Computed values

formula  symmetry  case  method  remark  result
Ni2SnO4  Fd-3m  -  r2SCAN+rVV10  not the ground state  formation energy -1.45 eV/atom
Nb2Cu  Fmmm  -  r2SCAN  -  volume 15.9 Å³/atom
CaLu2AlO  P4/mmm  -  SCAN+rVV10  -  theoretical band gap 0.00 eV
ZrPtS3Te  P3m1  on the lattice of ZrHfS3Te  HSE06  -  theoretical band gap 0.00 eV
Sc4TiNbIn6  I4/mmm  -  r2SCAN  doubtful: two programs disagree under PBEsol  density of states within about 0.4 eV of the Fermi level 0.535 states/eV per atom
Ca2RhLiN  P4/mmm  -  SG4  -  volume 19.0 Å³/atom
AuRhO2  R-3m  -  M05  -  theoretical band gap 2.56 eV
LaAg4Zn  Cmmm  -  SCAN+rVV10  -  density of states within about 0.2 eV of the Fermi level 0.543 states/eV per atom